Computed values

GaAlAsBi in Pmn2_1, no. 31 by GAM (remark: doubtful: it includes the strain energy of another functional's geometry) -> E_f 0.25 eV atom⁻¹
Cu2In3Bi2 in C2/m, no. 12 by optB88-vdW -> calculated band-gap energy 0.00 eV